Calculated properties

P on Si's site next to Sn on Si's site in α-quartz SiO2 (P3221) (net spin 1 μB at charge 0 and 0 μB at charge -1, in a metastable form at charge 0) was studied in r2SCAN (remark: such energies were too low in their lab check), where its vertical photoluminescence energy for electron capture at charge 0 equals 0.72 eV, its vertical optical ionization energy, electron to the conduction band, initial charge state -1 equals 4.00 eV, its vertical emission energy for recombination of a valence band hole with the defect in charge state -1 equals 2.60 eV and its vertical optical transition energy for hole ionization at q = 0 equals 5.89 eV. Within LAK on r2SCAN geometries, an O atom (bonded to 1 In and 2 Ga; 2.75 Å from the defect) at interstitial H (charge -1; as a hydroxyl; nearest metals Ga at 2.3 Å, Zn at 2.4 Å, Zn at 2.5 Å, Zn at 2.6 Å and In at 2.6 Å) in a-InGaZnO4 cooled at a rate of 3 × 10¹² K/s (remark: such values missed their lab check; a learned potential made the glass; it may ionize in a larger cell; metals trap two of the electrons, and in HSE06 such forms are almost never as stable as charge +1) is found to have a ¹⁷O C_Q of 4.90 MHz. Within r2SCAN, an O atom (bonded to 3 In and 1 Ga; to 2 In and 1 Ga without the defect; 2.28 Å from the defect) at interstitial H (charge -1; as H on metal; nearest metals Ga at 1.7 Å, In at 1.9 Å, In at 2.3 Å, Zn at 3.2 Å and Ga at 3.5 Å) in amorphous indium gallium zinc oxide with an atomic ratio of In:Ga:Zn = 3:1:2 (remark: such values missed their lab check; a learned potential made the glass; usually not the lowest form at this charge) is found to have a ¹⁷O C_Q of 2.63 MHz and a quadrupolar asymmetry parameter ηQ of 0.57. Within HSE06 on r2SCAN geometries, a Ga atom (with a share of the trapped electrons; neighbours O at 1.84, 1.90 and 1.91 Å; nearest metal Ga at 2.47 Å; 1.73 Å from the defect) at an O vacancy (charge 0; the missing O was bonded to 3 Ga; nearest metals Ga at 1.4 Å, Ga at 1.7 Å, Ga at 2.1 Å, Ga at 3.1 Å and Ga at 3.6 Å) in amorphous In-Ga-O with In:Ga = 1:5 (remark: such values missed their lab check; a learned potential made the glass; the sign means little, as η is near 1) is found to have a ⁷¹Ga quadrupole coupling C_Q (eQV_zz/h) of 21.5 MHz and a quadrupolar asymmetry parameter ηQ of 0.95. W–O bond cleavage in WO2(OH)-OWO2OH (a cluster model of WO3) by H2SO4 in aqueous solution (reactants plus 3 explicit H2O, preformed etchant complex conc. 1 M, incoming group attaches to the metal first) was studied in ωB97M-V/SMD//B3LYP-D4 (remark: this method missed its lab check; includes the metal's uptake of water; the metal may hold too few waters; forms with a further bridge, which can be much lower, were left out), where its G(reactant complex) − G(separated reactants) at 25 °C equals -28.1 kJ mol⁻¹, its Gibbs free energy of the first transition state (W-O bond formation) relative to the separated reactants at 25 °C equals -22.6 kJ mol⁻¹, its ΔG of the first intermediate (bond unbroken, new non-aqua ligand on the metal) vs. separated reactants at 25 °C equals -35.3 kJ mol⁻¹, its Gibbs free energy of TS2 (W–O bond formation) relative to the separated reactants at 25 °C equals -22.1 kJ mol⁻¹, its Gibbs free energy change at 25 °C from the separated reactants to the second intermediate, with the bond intact and a new non-water ligand on the metal center equals -47.4 kJ mol⁻¹ and its Gibbs free energy change from the isolated reactants to transition state 3 (tungsten–oxygen bond scission) at 25 °C equals -11.0 kJ mol⁻¹. Within RPBE//rev-vdW-DF2, dissociation of adsorbed CH3CCHCCH into CH2CCHCCH* and H* on Al-terminated NiAl(100) (remark: not checked against measurements) is found to have a reaction energy relative to isolated adsorbed species, without coadsorbate interactions of 0.13 eV. Within DD-PBE0 on r2SCAN geometries, an added Zn atom in borophosphosilicate glass, 3 B + 2 P per 14 Si (charge state +1, EF at midgap, averaged over the lowest-energy site of each cell) (remark: not checked against measurements; the glass is a bond-switching model) is found to have an E_sol vs. isolated Zn atom of -0.72 eV. A suspended 0.81 nm diameter [110]-oriented nanowire of AlMo3 (Pm-3n, no. 223) (Al6Mo18 per period, 24 atoms in total) was studied in r2SCAN (remark: magnetic here, unlike the bulk, perhaps spuriously; functionals differ widely on its moments; its moments gain little, and may vanish with more k-points), where its electronic density of states at the Fermi energy, N(EF) equals 0.716 states/(eV atom). anatase TiO2 (I41/amd) with F/(F+O) = 0.781% (4.6×10²⁰ cm⁻³) (periodically doped with neutral impurities, r2SCAN cell parameters from before doping, excluding SOC) was studied in TASK on r2SCAN geometries (remark: not checked against measurements), where its number of free electrons per dopant atom equals 1. The band of the symmetric N-H stretch of weakly hydrogen-bonded NH2 bonded to Si (5 modes per cell) at the reacting site before the step N-MoF5* + N2H4 → N-MoF4(NHNH2)* + HF (earlier: MoF6 binds at N-H and loses F as HF; one surface proton had also moved) on β-Si3N4(0001) with 6.0 NH2 and 6.0 NH per nm² (1.5 nm² cell) was studied in r2SCAN+rVV10 (remark: such values missed their lab check in r2SCAN+rVV10), where its lowest harmonic normal-mode frequency within the band equals 3472 1/cm, its harmonic wave number of the uppermost mode in the band equals 3538 1/cm, its harmonic wavenumber ν̃ probed by a surface-normal electric field equals 3497 1/cm and its ω_harm (E ∥ surface) equals 3516 1/cm. Within PBEsol on r2SCAN geometries, the Bi_Rh defect in RhAl (rhodium aluminide) (Pm-3m, no. 221) (remark: not checked against measurements; may not be converged with the cell's size) is found to have a heat of solution of bismuth (references: bulk Bi and bulk Rh) of 6.24 eV. The reaction 1/2 O2(g) → O(surface) on bare RuAl(110) following oxygen adsorption, 4.0 × 10¹⁴ cm⁻² O added (1.00 nm² slab cell) was studied in rev-vdW-DF2//r2SCAN+rVV10 (remark: r2SCAN+rVV10 missed its lab check; a rebuilt layer, which a real surface needn't reach; r2SCAN+rVV10's magnetism here may be an artefact), where its mean energy of reaction for building up this coverage from zero equals -3.75 eV and its ΔEr averaged over the coverage interval starting at 1.0 nm⁻² and ending at this coverage equals -3.96 eV. A surface Ru atom (bonded to H and 9 Ru; level with the adsorbate-free surface's top heavy atom) beside intact adsorbed W(NtBu)2(NMe2)2 on bare Ru(0001) (coverage 0.63 per nm²) was studied in RPBE ΔSCF on r2SCAN+rVV10 geometries (remark: its lab check passed, but had no case like this; partly dissociated, with a bond stretched by over 18%; at best metastable, as a reacted form is lower), where its Ru 3d5/2 core-level binding energy (CLBE, Fermi-level reference, aligned to one measured peak) equals 279.64 eV and its Ru 3d5/2 CLS relative to the substrate component equals -0.35 eV. TiI4* → TiI3* + I* on Al-terminated Al3Ti(110) with 17.1 Al/nm² preadsorbed (slab cell with a surface area of 1.4 nm²) was studied in rev-vdW-DF2 (remark: this method missed its lab check on clean surfaces' barriers; the saddle has no imaginary mode on a rigid slab), where its ETS − E(gas-phase reactant) equals -1.74 eV and its coverage-induced shift of the transition-state energy from its clean-surface value, both relative to the gas phase equals 0.61 eV. Within PBEsol, the band of the bend of CH bonded to two C and Hf (mixed with the bend of OH bonded to two Hf; the 6th highest in wavenumber of 6 such; 7 modes per cell) at the reacting site after the step O-H* + HfCp2Cl2 → O-Hf(C5H5)2Cl* + HCl on hydroxylated m-HfO2(-111) with 2.3 terminal and 2.3 bridging OH groups per nm² (1.3 nm² per periodic cell) (remark: such values missed their lab check in r2SCAN+rVV10; the product may have lower forms) is found to have an intensity-weighted average harmonic wavenumber of 798 1/cm. Within transition-state theory on HSE06-D3(BJ)//r2SCAN+rVV10 with a ωB97M-V cluster correction, the etch step H(g) → H (on the site's own Si), with the surface's Si-Ge parted (the first reaction of H• near the Si-Ge back bond of (*Ge)(*GeCl)(*Si)SiCl) on Si0.5Ge0.5(100)-(2×1), with one Cl on each dimer atom (1.22 nm² slab cell) (remark: r2SCAN+rVV10 missed its lab check on barriers; another bond may react more easily; one random arrangement of the alloy; semilocal DFT tends to lower or remove radicals' barriers; the saddle may be that of another motion) is found to have a log10 r (r in s⁻¹ per free site) from the gas phase at 1 Torr, 25 °C of 4.1, a log10 r (r in s⁻¹ per free site) from the gas phase at 1 Torr, 250 °C of 4.7 and a log10 r (r in s⁻¹ per free site) from the gas phase at 1 Torr, 600 °C of 5.0. Within RPBE on r2SCAN geometries, Hf substituting for Ti in amorphous Ti38B25N37 (unweighted average over sites) (remark: not checked against measurements; a learned potential made the glass; sites were chosen for an easy hop of the host's atom) is found to have an Eb(solute–V_Ti), neighbouring pair, positive for attraction of 0.31 eV, an energy barrier for hopping into an adjacent Ti vacancy of 1.06 eV and a vacancy-hop activation energy relative to Ti self-diffusion (migration barrier difference minus binding energy) of -0.41 eV. the decomposition of adsorbed SiFI3 to adsorbed SiI3 and adsorbed F on silicon-terminated HfSi(210) (indexed with b < c < a) was studied in harmonic transition-state theory on optB88-vdW//rev-vdW-DF2 (remark: the same calculation in rev-vdW-DF2 missed its lab check on barriers; an adsorbate has partly split; it probably has a faster way to split), where its log10(kf/s⁻¹) at 200 °C equals -1.9, its log10(kf/s⁻¹) at 300 °C equals 0.6, its log10(kf/s⁻¹) at 400 °C equals 2.3 and its log10 of the reverse rate coefficient in s⁻¹ per surface site at 300 °C, for unit coverages of the reacting species equals -4.7. Within r2SCAN+rVV10, trisilylamine adsorbed on bare hexagonal La2O3(0001) (not dissociated, surface concentration 0.83E14 cm-2) (remark: not checked against measurements) is found to have an E_slab+ads − E_slab − E_ads,free of -1.39 eV. Within r2SCAN ΔSCF on r2SCAN+rVV10 geometries, an O atom (in C5H7O2; bonded to C, and to 2 Zr of the surface) of reacted acetylacetone (enol) (split into C5H7O2 (on Zr) and H (on O)) on bare (001) surface of monoclinic ZrO2 (surface coverage 0.93 nm⁻²) (remark: not checked against measurements; the surface is metastable, as it has a lower form; other products may be lower) is found to have an O 1s core-electron binding energy (CEBE) shift referenced to O attached to C in an isolated Hacac molecule of 0.73 eV, an initial-state part of the O 1s shift (relative to O bonded to C in gaseous Hacac) of 2.19 eV and a screening (final-state) part of the O 1s binding-energy shift vs. O bonded to C in gas-phase acetylacetone of -1.46 eV. The ligand transfer F* + Al(CH3)3 → CH3* + AlF(CH3)2, which hands CH3 to a top La atom (originally bonded to 9 F; already with 1 CH3 in place of as many F) on LaF3(0001) (1.33 nm² cell) was studied in transition-state theory on ωB97M-V//r2SCAN+rVV10 (remark: r2SCAN+rVV10 missed its lab check on barriers; a higher saddle may lie on the way; a lower path may exist; the products lie above the transition state), where its log10 r (r in s⁻¹ per free site) from the gas phase at 1 Torr, 250 °C equals -3.5, its log10 r (r in s⁻¹ per free site) from the gas phase at 1 Torr, 350 °C equals -3.1, its log10 k_ads→TS (s⁻¹) at 150 °C, adsorbed state as reactant equals -7.1, its log10 k_ads→TS (s⁻¹) at 250 °C, adsorbed state as reactant equals -3.3 and its log10 k_ads→TS (s⁻¹) at 350 °C, adsorbed state as reactant equals -0.7. the reaction Co(iPr-amd)2* → Co(iPr-amd)* + iPr-amd* on Si-terminated CoSi2(111) precovered with 4.0 CH3 per nm² (1.49 nm² cell, iPr-amd: N,N'-diisopropylacetamidinate) was studied in harmonic transition-state theory on RPBE//rev-vdW-DF2 (remark: the surface itself rearranges; the program warned about an electronic state; a lower path may have been missed; DFT didn't follow the whole path; may be too fast, as any rise to the separated fragments isn't counted; may be bound too weakly, as this method favours another spin), where its log10 of the reactive uptake coefficient at 300 °C, excluding site blocking by the layer equals -54.3. the gas-phase dissociative ionization e⁻ + ZnEt(iPr) → ZnEt + iPr⁺ + 2 e⁻ was studied in CCSD(T)//ωB97X-D3(BJ) (remark: not checked against measurements), where its thermochemical reaction threshold ΔE(0 K) equals 10.17 eV. Within r2SCAN, a free-standing 0.73 nm thick (100) film of OsSi (Pm-3m) (5 atomic layers, both faces Si-terminated, 300 K, current along [011]) (remark: not checked against measurements; a lower magnetic state may have been missed; magnetic here, unlike the bulk, perhaps spuriously; functionals differ widely on its moments; another spin state competes) is found to have a ballistic Landauer conductance per width of 4.76 G₀/nm, a ballistic conductance per unit area of 0.502 ×10¹⁵ S/m², a per-area ballistic conductance ratio (G/A)/(G/A)_bulk of 1.10, an electrical conductivity normalized to the bulk value for the same constant relaxation time of 0.429 and a majority-spin ballistic conductance fraction G_maj/(G_maj + G_min) of 35 %. the reaction Al(dmap)Cl2* → Al(dmap)Cl* + Cl* on Al/Cu-terminated η2-CuAl(001) (axes b < c < a) (dmap: 1-dimethylamino-2-propoxide) was studied in harmonic transition-state theory on r2SCAN+rVV10//rev-vdW-DF2 (remark: the same calculation in rev-vdW-DF2 missed its lab check on barriers), where its log10(kf/s⁻¹) at 200 °C equals 10.4, its log10(kf/s⁻¹) at 300 °C equals 10.7, its log10(kf/s⁻¹) at 400 °C equals 11.0, its log10 of the reverse rate coefficient in s⁻¹ per surface site at 300 °C, for unit coverages of the reacting species equals 9.9 and its log₁₀ of the surface reaction probability per collision from the gas phase at 300 °C equals 0.0. one In atom on a suspended 1H-MoS2 monolayer having a single upper-face S vacancy, with 2% biaxial tensile strain (at the highest point of the minimum-energy path through the sheet) was studied in r2SCAN+rVV10 (remark: the top is a crossing of two electronic states), where its height above the mid-plane of the sheet equals -1.92 Å, its net Bader charge of In equals 0.76 e, its Hirshfeld magnetic moment of In equals 0.02 Bohr magnetons, its net magnetic moment (spin) equals 1 Bohr magnetons, its nearest-neighbor In–S distance equals 2.28 Å and its nearest-neighbor In–Mo distance equals 2.54 Å. Within G0W0@ωB97X-D3(BJ)//ωB97X-D3(BJ), gaseous YCl3(py) (name: trichloro(pyridine)yttrium) (remark: not checked against measurements) is found to have an electron binding energy of occupied level 19, numbered downward from the highest with degenerate levels taken together of 26.6 eV, an electron binding energy of occupied level 20, numbered downward from the highest with degenerate levels taken together of 30.6 eV and an electron binding energy of occupied level 21, numbered downward from the highest with degenerate levels taken together of 32.9 eV. Within optB88-vdW on rev-vdW-DF2 geometries, an ordered monolayer of the phosphonic acid C4H11O3P (R-PO(OH)2 → RPO3* + H2, R = butyl) on bare Al(111) (4.84 molecules per nm², 1 per cell) (remark: this kind of calculation missed its lab check; such changes were mostly too negative; noisy by about 0.05 eV; a thicker slab binds a little more weakly; the molecules pull a cation off the surface, and may etch it) is found to have a work-function modification Δϕ due to the coating of -1.78 eV. the reaction Si2H6* → 2 SiH3* on Mo(321) precovered with 3.6 N(CH3)2 per nm² (1.11 nm² cell) was studied in rev-vdW-DF2 (remark: this method missed its lab check on clean surfaces' barriers; an adsorbed state may be short-lived; the layer rearranges into a higher form than its reference, and a lower one may exist; getting through the layer probably has a higher barrier; only an estimate, as no saddle converged; the top lies below the separated reactants or products), where its ETS − E(separately adsorbed products) equals 3.08 eV. 1L Al2S2Se (α-In2Se3 prototype, bottom→top S-Al-Se-Al-S) (in a form with sixfold metals and the middle anion off-centre, on its own relaxed lattice) was studied in PBEsol (remark: not checked against measurements), where its energy relative to the polar phase equals -110.72 meV per 5-atom cell. Within TASK on r2SCAN geometries, Zn2SnO4 (P4122) with Sb/(Sb+Zn) = 3.12% (7.7×10²⁰ cm⁻³) (uncharged dopants in a regular array, each next to 4 oxygen atoms, r2SCAN lattice as before doping, point symmetry 2 at the dopant, SOC ignored) (remark: the same calculation in HSE06 missed its lab check; the Fermi level is uncertain) is found to have a Fermi level position above the VBM of 3.845 eV and an increase in the optical absorption threshold energy of 0.944 eV. Within PBEsol ΔSCF on HSE06 geometries, a Si atom (bonded to 1 H at 1.68 Å, 3 Si at 2.33 to 2.34 Å and 1 Ge at 2.57 Å; bonded to the added H; 7.8 Å into the Si0.75Ge0.25 from the other interface) at interstitial H (charge -1; 7.8 Å into the Si0.75Ge0.25 from the interface) in a stack of pseudomorphic Si0.75Ge0.25 layer on the Si(001) substrate (remark: atoms' shifts narrowly missed their lab check; one small model of the interface; the frozen core made Si's shifts 12% too large in test molecules) is found to have a defect-induced shift in the Si 2p binding energy of the same atom of -0.38 eV, a contribution of initial-state effects to the silicon 2p XPS shift compared with the same atom without the defect of -0.41 eV and a final-state contribution to the Si 2p core-level shift relative to the same atom without the defect of 0.03 eV.